Calculated properties

formula	symmetry	case	method	remark	result
2H-aluminum nitride	-	scandium–vacancy defect pair (ScAl–VN), charge -2, spin 1/2, about C1 symmetry, nucleus: N with 4 Al at 1.85 to 1.98 Å, 3.55 Å from the atom with the most spin	HSE06	-	spin-up minus spin-down p occupation in the atom's PAW sphere 0.026 electrons
bare tetragonal SrTiO3(001), TiO2-ended	-	ordered monolayer of the phosphonic acid C4H11O3P (R-PO(OH)2 → RPO3H* + H*, R = butyl, H* on a surface anion), molecular coverage 4.95 nm⁻², 3 per periodic cell	BEEF-vdW on rev-vdW-DF2 geometries	this kind of calculation missed its lab check; such changes were mostly too negative; a proton has passed between the heads, so the equation gives their average form	coating-induced vacuum level shift without band bending -0.74 eV
Mn-doped 3C-SiC (F-43m) with 3.12% of the Si sites substituted (1.5×10²¹ cm⁻³)	-	neutral dopants arranged periodically, fixed undoped r2SCAN cell, without spin-orbit interaction	TASK on r²SCAN geometries	not checked against measurements	calculated centroid of the lowest majority-spin Mn-d-derived gap state relative to E$_{VBM}$ 1.38 eV; calculated bottom of the lowest majority-spin Mn d level in the gap (above the valence band edge) 1.20 eV; calculated top of the lowest majority-spin Mn d level in the gap above the valence band edge 1.59 eV; filling of the lowest in-gap Mn d level (majority spin) 52 %; share on Mn of the lowest majority-spin Mn d level in the gap 44 %
α-gallium nitride	-	germanium–manganese defect pair (GeGa–MnGa), μ$_{tot}$(q = +2) = 3 μB, μ$_{tot}$(q = +1) = 4 μB	r2SCAN	the pair isn't bound at some charges; this method missed its lab check	trap level E$_t$ − E$_v$ (2+/+) 0.38 eV; trap depth E$_c$ − E$_t$ (2+/+) 1.99 eV
amorphous In-Ga mixed oxide with a molar In-to-Ga ratio of 1:5	-	O atom (neighbours Ga at 1.86 Å (which has 4 O), Ga at 1.87 Å (5 O), Ga at 2.09 Å (5 O)), quenched sample no. 3, free of defects, convolved with a 1 eV broadening function, energies calibrated on the observed peak of ZnO	r²SCAN with half a core hole	not checked against measurements; a learned potential made the glass	O K-edge XANES peak height (absolute cross section, peak 1 of 2) 1.26 Mb; O K-edge absorption cross section at the 2nd of 2 peaks 1.08 Mb
bare iridium (111) substrate	-	band of the bend of CH bonded to two C and Pt (mixed with the C-C stretch of CH bonded to two C and Pt; the highest in wavenumber of 4 such; one mode per cell) at the reacting site after the step Pt(MeCp)Me3 → Pt(MeCp)Me2* + Me*, 1.0 nm² supercell	r²SCAN+rVV10	such values missed their lab check in r2SCAN+rVV10; other bonds also changed, which the equation doesn't show; the product may have lower forms	harmonic frequency ω 1368 cm-1
bare Mo(211) following bromine adsorption, 1.0 × 10¹⁴ cm⁻² Br added	-	reaction Br(g) → Br(surface), surface unit cell of 0.97 nm²	RPBE//r²SCAN+rVV10	r2SCAN+rVV10 missed its lab check; r2SCAN+rVV10's magnetism here may be an artefact	mean energy of reaction for building up this coverage from zero -3.77 eV
amorphous multicomponent oxide with In, Ga and Zn cations in a mole ratio of 2:1:2	-	Ga atom (bonded to 4 O at 1.83 to 1.90 Å), no defects, quench #6	HSE06 on r²SCAN geometries	such values missed their lab check; a learned potential made the glass	⁷¹Ga quadrupolar coupling constant C_Q 18.4 MHz
(001)-oriented polar orthorhombic HfO$_2$ (space group Pca2_1) between short-circuited titanium-terminated TiN(111) electrodes	-	8 cation planes thick, rock-salt TiN strained to fit the film, abrupt single-domain model, polarization counted from cubic fluorite, with 1/2 O removed for each outermost cation at its top interface, polarized away from the top interface	PBEsol on r²SCAN+rVV10 geometries	not checked against measurements; includes any change in the interface's reconstruction	uncorrected ΔE$_{red}$ (stoichiometric → reduced interface, vs. O$_2$ at 0 K) 5.41 eV per O removed
SiO$_2$(0001) (α-quartz) slab with a bare, siloxane-closed surface and 4.9 HF per nm² added	-	recoil ejection of SiF2 from the surface, outward normal recoil of the entire SiF$_2$ group, E = 17.77 eV (2 Si-O bonds to the substrate, Si depth 1.34 Å from the topmost atom), 1.44 nm² lateral cell, 0 K, 1 trajectory, ejected fragment = kicked atoms + ligands carried along − any that split off	r²SCAN molecular dynamics	may be off, as the trajectory didn't conserve energy well	rise of the departing fragment at 7.51 fs 0.53 Å; rise of the departing fragment at 16.42 fs 1.07 Å; rise of the departing fragment at 25.98 fs 1.52 Å; rise of the departing fragment at 42.45 fs 2.03 Å; rise of the departing fragment at 78.45 fs 2.51 Å; rise of the departing fragment at 153.45 fs 3.00 Å
hydrogen loss from adsorbed CHOH (CHOH* → HCO* + H*) on the Mo/Si-terminated (110) slab of tetragonal MoSi$_2$	-	-	RPBE//rev-vdW-DF2	-	reaction barrier measured from the adsorbed reactant 0.48 eV
amorphous multicomponent oxide with In, Ga and Zn cations in a mole ratio of 1:4:1	-	Ga atom (bonded to 4 O; to 5 O without the defect; 3.85 Å from the defect) at an O vacancy (charge +2; the missing O was bonded to 2 Ga and 2 Zn; nearest metals Ga at 2.0 Å, Zn at 2.4 Å, Ga at 2.8 Å, Zn at 2.9 Å and Zn at 3.3 Å)	LAK on r²SCAN geometries	such values missed their lab check; a learned potential made the glass	⁷¹Ga quadrupolar coupling constant C_Q 18.7 MHz
regular Al-O bonding site near the all-amorphous interface of Al$_2$O$_3$ on SiO$_2$	-	0.1 Å into the amorphous Al2O3 from interface 2, total charge 0, reaction: Al-O + H2 → Al-H + H-O	HSE06	one path at one site in one model; the bonds that change differ from those named; more than one step, with one saddle converged; not checked against measurements	forward reaction barrier 1.76 eV; reverse activation energy 1.07 eV
silicon carbide (SiC)	F$\bar{4}$3m, no. 216	In_Si at the C-core Lomer edge dislocation, Burgers vector 1/2⟨110⟩, line along ⟨110⟩, glide plane (001), core structure: 5/7 ring, one defect per 12.3 Å of line	r2SCAN	this method missed its lab check in Si; the crystal between the cell's cores is strongly sheared	segregation energy to the dislocation for charge state -1, sign chosen so that positive means attraction 2.61 eV
SiHOC(CF$_3$)(CHC(CF$_3$)(O))/Rh(100)	-	-	rev-vdW-DF2	some starts fell apart, so it may be short-lived	q$_{Bader}$(ads) -0.28 e; adsorbate-induced work function change, one adsorbate per 1.82 nm² 0.25 eV; highest-frequency harmonic mode of the adsorbate 2988 cm-1
bare Co(0001)	-	S atom (bonded to 2 H, and to 2 Co of the surface) of intact adsorbed H2S, coverage 1.19 per nm²	r²SCAN ΔSCF on r²SCAN+rVV10 geometries	not checked against measurements; at best metastable, as a reacted form is lower	XPS chemical shift of S 2p3/2 vs. S bonded to 2 H in H$_2$S(g) (adsorbate-free surface work function added) -1.17 eV; initial-state S 2p3/2 binding energy shift (vs. S bound to 2 H in gaseous H$_2$S, work function of the adsorbate-free surface added) 2.74 eV; final-state (FS) term of the S 2p3/2 CLS (ref. S bound to 2 H in H$_2$S gas, adsorbate-free surface WF added) -3.91 eV
nickel (Ni)	Fm$\bar{3}$m, no. 225	Br–vacancy complex, FM	r²SCAN on rescaled RPBE geometries	not checked against measurements; the small cell strains the interstitial, raising its energy; this functional tends to overestimate metals' moments	base-10 logarithm of the number of vacancies per host atom needed to bind half of the bromine atoms at 100 °C -76.3; base-10 logarithm of the number of vacancies per host atom needed to bind half of the bromine atoms at 400 °C -42.6; base-10 logarithm of the number of vacancies per host atom needed to bind half of the bromine atoms at 800 °C -26.9
gaseous Zr(NHMe)(NMe2)3⁺	-	doublet, cation of: tris(dimethylamido)(methylamido)zirconium	ωB97X-D3(BJ)	-	Zr partial atomic charge (Hirshfeld) 0.71 e; q$_{Hirshfeld}$(NHCH3) -0.07 e; minimum Hirshfeld fragment charge q(NMe₂) of one dimethylamido ligand -0.02 e; highest sum of Hirshfeld atomic charges within one dimethylamido ligand 0.39 e; unpaired spin population on zirconium from Hirshfeld analysis -0.01; methylamido ligand spin population (Hirshfeld) 0.01
a single Co adatom on Pt(100)	-	-	RPBE	the same calculation in r2SCAN+rVV10 missed its lab check on barriers	lowest-barrier direction's hop activation energy 0.983 eV; activation barrier for atomic exchange between the adatom and the surface layer 0.501 eV
non-crystalline InGaZnO$_4$	-	O atom (bonded to 2 In and 2 Ga; to 1 In and 2 Ga without the defect; 3.31 Å from the defect) at interstitial H (charge +1; as a hydroxyl; nearest metals Ga at 2.6 Å, In at 2.7 Å, In at 2.7 Å, Ga at 3.0 Å and Zn at 3.4 Å)	r2SCAN	such values missed their lab check; a learned potential made the glass; includes a lasting rearrangement of the glass	electric quadrupole coupling constant C_Q of the O-17 nucleus -2.66 MHz; electric field gradient asymmetry parameter 0.31
gaseous AsH2(OH)	-	name: hydroxyarsine	binary-encounter-Bethe (BEB) theory on G0W0 levels//ωB97X-D3(BJ)	not checked against measurements	electron kinetic energy at the ionisation cross-section peak (E$_{peak}$) 71 eV
zinc blende gallium arsenide	-	silicon–vacancy defect pair (SiAs–VAs), charge +1, spin 1/2, about Cs symmetry, nucleus: Ga with 4 As at 2.45 to 2.48 Å, 4.03 Å from the atom with the most spin	HSE06	this charge is never the stable one; the isotropic part lacks core polarization	⁶⁹Ga A-tensor eigenvalue of least magnitude 57.5 MHz; intermediate-magnitude principal value of the ⁶⁹Ga hyperfine tensor 58.8 MHz; gallium-69 hyperfine parameter along the principal axis of strongest coupling 71.3 MHz
anatase TiO$_2$(001) ALD starting surface with 4.7 terminal hydroxyls (OH) per nm²	-	reaction O-Ti(OMe)3* + H2O → O-Ti(OH)(OMe)2* + MeOH (co-reactant's ligand exchange; following O-H* + Ti(OMe)4 → O-Ti(OMe)3* + MeOH; the grafted Ti is bonded to one O and one OH of the surface), surface cell area 1.28 nm²	rev-vdW-DF2//r²SCAN+rVV10	r2SCAN+rVV10 missed its lab check on barriers; a higher saddle may lie on the way; the barrier may be largely the molecule's release from another site; the saddle covers only a later part of the step; the saddle covers only part of the step	activation energy of the reverse reaction starting from the adsorbed products 0.00 eV
HfO$_2$-on-silicon system with (001) substrate orientation	-	O vacancy (charge 0; 2.7 Å into the amorphous HfO2 from the interface; nearest its centre are Hf at 2.1 Å, Hf at 2.1 Å and Hf at 2.1 Å) in a stack	PBEsol on HSE06 geometries	atoms' shifts narrowly missed their lab check; one small model of the interface	initial-state contribution to the defect-induced Hf 4f binding-energy shift ΔE$_B$ of an individual atom 2.1 Å from the defect center (algebraically 3rd highest of 3 distinct shifts at that distance) -0.19 eV; defect-induced Hf 4f BE shift without final-state effects (one atom 2.1 Å from the defect center, 2nd highest signed value of the 3 site types there) -0.06 eV; defect-induced initial-state Hf 4f binding-energy shift for one atom 2.1 Å from the defect center (highest value among 3 site types at that distance) 0.01 eV; initial-state shift in the 1s binding energy of one oxygen atom caused by the defect centered 2.4 Å away 0.23 eV; initial-state shift in the 1s binding energy of one oxygen atom caused by the defect centered 2.6 Å away 0.12 eV; initial-state shift in the 1s binding energy of one oxygen atom caused by the defect centered 2.7 Å away 0.14 eV
bare diamond(100), with symmetric dimers (2×1)	-	C atom (in C2H3O2; bonded to 3 H and C) of reacted acetic acid (split into C2H3O2 (on C) and H (on C)), coverage 0.99 per nm²	r²SCAN ΔSCF on r²SCAN+rVV10 geometries	other products may be lower	C 1s binding energy (referenced to the vacuum level of the adsorbate-free surface, calibrated to one measured line) 290.36 eV; C 1s chemical shift referenced to the substrate's own C 1s line -0.59 eV; initial-state component of the C 1s binding energy shift with respect to the substrate line -1.92 eV; final-state contribution to the C 1s core-level shift relative to the substrate peak 1.33 eV
gaseous Mg(OH)(hfac)	-	name: (hexafluoroacetylacetonato)(hydroxo)magnesium	binary-encounter-Bethe (BEB) theory on G0W0 levels//ωB97X-D3(BJ)	not checked against measurements	total electron ionization cross section at 12 eV 0.346 Å²; total electron ionization cross section at 15 eV 1.38 Å²; total electron ionization cross section at 20 eV 4.45 Å²; total electron ionization cross section at 30 eV 11.0 Å²; total electron ionization cross section at 50 eV 18.1 Å²; total electron ionization cross section at 70 eV 20.8 Å²
the reaction CH3CH2CH3* → CH3CHCH3* + H* on Al/Cu-terminated θ-CuAl2(101)	-	-	harmonic transition-state theory on RPBE//rev-vdW-DF2	the reactant is unbound in this method, so this means little	log10(k$_1$/s⁻¹), forward step, T = 200 °C -5.0; log10(k$_1$/s⁻¹), forward step, T = 300 °C -2.1; log10(k$_1$/s⁻¹), forward step, T = 400 °C 0.0
β-silicon nitride	-	carbon–vacancy defect pair (CSi–VN), 3-fold Si-coordinated N site, mean distance 1.74 Å, total magnetic moment 1 μB for q = 0 and 0 μB for q = -1, metastable configuration for q = 0	r2SCAN	such barriers missed their lab check, and real ones can be far lower	classical barrier to electron trapping by the defect in charge state 0, from configuration-coordinate curves 0.46 eV; Marcus barrier height for electron trapping at the defect with charge 0 0.24 eV; classical hole capture barrier at charge -1 from the configuration coordinate diagram 0.92 eV; Marcus-theory energy barrier to hole capture, initial charge -1 0.79 eV
aqueous cleavage of the Si-O bond of Si(OH)3-OAl(OH)3⁻ (a cluster model of a silicate of Al) by HF with H3O⁺	-	associative reaction path, 1 M etchant as a preformed complex, 3 added explicit waters	r²SCAN-D4/SMD//B3LYP-D4	this method missed its lab check; includes the metal's uptake of water; the metal may hold too few waters; forms with a further bridge, which can be much lower, were left out	G(INT4, adduct) − G(separated reactants) at 25 °C -23.0 kJ/mol; G(product complex) − G(separated reactants) at 25 °C -40.3 kJ/mol
OH-terminated m-ZrO$_2$($\bar{1}$11) (4.5 bridging OH nm⁻²)	-	C atom (bonded to 2 H and 2 C; one of 2 alike) of intact adsorbed butanal, adsorbed at a surface density of 0.75 × 10¹⁴ per cm²	PBEsol ΔSCF on r²SCAN+rVV10 geometries	not checked against measurements; a bond of the surface opens	core-level C 1s binding-energy shift (relative to C bonded to 2 H and 2 C in gaseous butanal, a mean over 2 such atoms) -1.35 eV
the aqueous cleavage of the Zr-O bond of Zr(OH)F2-OZr(OH)3 (a cluster model of ZrO2) by water	-	3 further explicit waters, in pure water, hydrolysis	LC-ωPBE-D3(BJ)/SMD//B3LYP-D4	this method missed its lab check; the metal has fewer neighbors than in many solids, so may react far more easily than its film; the metal may hold too few waters; ωB97M-V's barriers on metals are below measured ones; forms with a further bridge, which can be much lower, were left out	Gibbs free energy of activation ΔG‡ at 25 °C for the greatest climb from the reactants or any previously reached minimum 52.3 kJ/mol; log10 of the per-bond transition state theory rate in s⁻¹ at 25 °C in pure H2O 3.6
hafnium silicate (HfSiO$_4$)	I4$_1$/amd, no. 141	vanadium at the hafnium position, charge -2, spin 3/2, about C2v symmetry, nucleus: Hf with 8 O at 2.06 to 2.31 Å, 3.44 Å from the atom with the most spin, mean of 2 alike	DD-PBE0 on HSE06 geometries	-	spin density integrated over the atom's Voronoi cell 0.003 electrons